Simulation summary

1. GaP (F-43m) with Si on 6.25% of the P sites (1.5×10²¹ cm⁻³), periodic array of neutral dopants, at the undoped r2SCAN lattice, no spin-orbit coupling: r2SCAN meta-GGA (remark: not checked against measurements) impurity scattering potential for holes (rms matrix element times cell volume) at q = 0.81 Å⁻¹ and 0.29 eV from the valence band edge 120 eV Å³